Computed values

[r²SCAN+rVV10] MgCd4Te5 in I-4: formation energy = -0.6 eV/atom